Calculated properties

| formula | case | theory | remark | quadrupole coupling C_Q of ⁷¹Ga [MHz] | field-gradient asymmetry η |
|---|---|---|---|---|---|
| amorphous form of InGaZnO4 | Ga atom (bonded to 5 O; to 6 O without the defect; 2.54 Å from the defect) at an O vacancy (charge 0; the missing O was bonded to 1 In, 2 Ga and 1 Zn; nearest metals In at 1.6 Å, Zn at 2.0 Å, Ga at 2.3 Å, Ga at 2.5 Å and Ga at 2.8 Å) | r²SCAN | such values missed their lab check; a learned potential made the glass | -17.3 | 0.85 |